LaHfB4 in P6/mmm by r2SCAN => orbital-resolved DOS at EF for La 5d (eV⁻¹ per La atom) 0.76, orbital-resolved DOS at EF for La 4f (eV⁻¹ per La atom) 0.12, orbital-resolved DOS at EF for Hf 5d (eV⁻¹ per Hf atom) 0.34, orbital-resolved DOS at EF for B 2p (eV⁻¹ per B atom) 0.10